First-principles data

magnesium-doped ZrO2, monoclinic P21/c polymorph, 9.38% cation-site substitution, 4.69% of O sites vacant as compensation, fully relaxed Zr29Mg3O61 supercell, one special quasi-random structure | DFT (LDA) (remark: not checked against measurements) | shortest edge length of the pseudo-cubic unit cell 5.100 angstrom | intermediate pseudocubic lattice parameter 5.135 angstrom | largest pseudocubic lattice parameter 5.244 angstrom
gas-phase reaction WF6 + Si(O)(OSiH3)2 → W(OSiF(OSiH3)2)F5, second reactant: a molecular model of a silanone, which is an Si=O; surface modeled: silica | ωB97M-V//ωB97X-D3(BJ) (remark: not checked against measurements) | ΔH_r(T = 298 K) -344.3 kJ mol⁻¹ | reaction free energy ΔG at 100 °C and 1 bar -282.4 kJ mol⁻¹ | reaction free energy ΔG at 200 °C and 1 bar -265.1 kJ mol⁻¹ | reaction free energy ΔG at 300 °C and 1 bar -248.0 kJ mol⁻¹ | reaction free energy ΔG at 400 °C and 1 bar -230.9 kJ mol⁻¹
low-density amorphous structure of InGaZnO4 at 5.53 grams per cubic centimetre, O atom (bonded to 1 Ga and 2 Zn; 3.54 Å from the defect) at an O vacancy holding one H (charge -1; as H on metal; the missing O was bonded to 1 In, 2 Ga and 1 Zn; nearest metals Ga at 1.8 Å, In at 2.5 Å, Ga at 2.5 Å, Zn at 2.7 Å and Zn at 2.9 Å) | DFT (r2SCAN) (remark: such values missed their lab check; a learned potential made the glass; it may ionize in a larger cell; metals trap two of the electrons, and in HSE06 such forms are almost never as stable as charge +1; includes a lasting rearrangement of the glass) | ¹⁷O quadrupole coupling C_Q (eQV_zz/h) -4.73 MHz | η_Q 0.81
the gas-phase reaction RuCl4 → RuCl3 + Cl | a collision-limit estimate on r²SCAN-D4//PBE0-D3(BJ) with Lindemann falloff (remark: not checked against measurements; a ground state's spin is unsure; the products need a change of spin) | log10 of the upper-bound first-order rate constant (s⁻¹) at 300 °C under 100 Pa of N2 -7.9
substitutional P on the Mo site in freestanding 2H-MoTe2 monolayer | rev-vdW-DF2 (remark: such values missed their lab check) | (+/0) donor level above the valence band -0.02 eV | (+/0) donor level below the conduction band 1.13 eV | CTL (+1/0) w.r.t. vacuum -5.10 eV | (0/−) acceptor level above the valence band 0.62 eV | (0/−) acceptor level below the conduction band 0.49 eV | CTL (0/-1) w.r.t. vacuum -4.46 eV
4H-silicon carbide (space group P63mc), silicon–carbon divacancy (V_Si–V_C), 4H polytype, charge +1, spin 3/2, on the hexagonal site of C and the hexagonal site of Si, about C3v symmetry, nucleus: Si with 4 C at 1.85 to 1.89 Å, 1.85 Å from the atom with the most spin, mean of 3 alike | DD-PBE0 on HSE06 geometries (remark: a state with opposed spins is lower; not HSE06's ground state; the isotropic part lacks core polarization) | isotropic HFCC of ²⁹Si 9.64 MHz | ²⁹Si dipolar hyperfine coupling T (A∥ = a_iso + 2T) 0.08 MHz
the gas-phase dissociative electron attachment e⁻ + CHClI → CClI⁻ + H | ωB97M-V//ωB97X-D3(BJ) (remark: not checked against measurements) | thermodynamic threshold energy at 0 K 1.86 eV
amorphous indium gallium zinc oxide with an atomic ratio of In:Ga:Zn = 2:1:1, Zn atom (bonded to 3 O; to 4 O without the defect; 2.53 Å from the defect) at interstitial H (charge -1; as a hydroxyl; nearest metals Zn at 2.5 Å, Zn at 2.6 Å, In at 2.6 Å, In at 2.8 Å and Ga at 2.8 Å) | LAK on r²SCAN geometries (remark: such values missed their lab check; a learned potential made the glass; metals trap two of the electrons, and in HSE06 such forms are almost never as stable as charge +1; includes a lasting rearrangement of the glass) | ⁶⁷Zn quadrupolar coupling constant C_Q -19.4 MHz
amorphous In-Zn oxide (In:Zn = 1:5), Zn atom (bonded to 4 O at 1.92 to 2.06 Å) (the higher in coupling of 2 such), defect-free, quenched sample 1 | HSE06 on r²SCAN geometries (remark: such values missed their lab check; a learned potential made the glass) | ⁶⁷Zn quadrupolar coupling constant C_Q 26.8 MHz
amorphous SiO2 with a methylated surface, used as a model of SiOCH, having 2.8 Si-CH3 and 1.4 OH per square nanometer, reaction O-H* + HfCl4 → O-HfCl3* + HCl at a full inhibitor layer of (dimethylamino)trimethylsilane (bound by SiMe3(NMe2) + H* → SiC3H9* + C2H7N; 0.7 per nm²), 10 Pa gas pressure, 1.45 nm² cell | transition-state theory on optB88-vdW//r²SCAN+rVV10 (remark: not checked against measurements; one patch of a glass that a learned potential made; the slab may have a lower form; with estimated vibrations) | lg(r_net / s⁻¹) per site, competing pathways excluded, T = 150 °C -0.4 | lg(r_net / s⁻¹) per site, competing pathways excluded, T = 250 °C -0.3 | lg(r_net / s⁻¹) per site, competing pathways excluded, T = 350 °C -0.2
clean (110) surface of tungsten, reaction Hf(MeCp)2Me(OMe) → C14H19HfO* + H* (by C-H scission; Hf(MeCp)2Me(OMe) = methoxo(methyl)bis(methylcyclopentadienyl)hafnium) at a full inhibitor layer of pyridine (bound by pyridine → C5H4N* + ½ H2; 4.7 per nm²), surface cell area 1.48 nm² | optB88-vdW//r²SCAN+rVV10 (remark: not checked against measurements; the inhibitors move aside, over an unknown barrier) | E_TS − E(separated reactants) 1.85 eV | surface reaction barrier starting from the adsorbed state 2.73 eV | change in transition-state energy on inhibition, inhibited minus uninhibited, most favourable site on each surface 4.08 eV
dissociation of adsorbed SiH3Br into SiH2Br* and H* on Si-terminated Mo3Si(110) | rev-vdW-DF2 (remark: it probably has a faster way to split) | Si-H separation at the saddle point for the dissociating bond 2.32 angstrom | abs(ν_imag) at the TS, rigid slab 421 cm-1 | net Bader charge of the adsorbate at the transition state -0.58 e | change in forward activation energy on including zero-point energy -0.07 eV